Simulation summary

compound, symmetry, case, theory, result
La6BO6N3, Cmc21, temperature: 300, DFT-r2SCAN, c-axis κ_lat at 300 K from first-principles Boltzmann transport (r²SCAN) 1.68 W/(m·K)
rubidium scandium selenide RbSc3Se4, P63/mmc, -, "phonons alone in r²SCAN, at 300 K", "electron λ_mfp (300 K, r2SCAN, any SOC correction applied) 2.1 nm; phonon-limited electrical resistivity at 300 K (r2SCAN, including any spin-orbit correction) 140.10 micro-ohm cm"